Simulation summary

| compound | case | method | electron-phonon mass enhancement parameter λ | average distance an electron travels between collisions at 300 K [nm] |
|---|---|---|---|---|
| AlB2-type ZrB<sub>2</sub> | uniaxially strained by +1.6% along [11-20], zero transverse strain | DFT (PBEsol) | 0.119 | 48.22 |